CsRb7O4 [P-43m] by DFT (LDA) (remark: doubtful: it includes the strain energy of another functional's geometry) => energy of mixing from Rb2O and Cs2O in the Fm-3m structure 3.620 meV/atom
cubic ordered Cs<sub>1.5</sub>Rb<sub>0.5</sub>O [#224] by DFT-PBEsol (remark: doubtful: the cell and its end members may not have kept one structure) => energy of mixing from Rb2O and Cs2O in the Fm-3m structure 7.647 meV/atom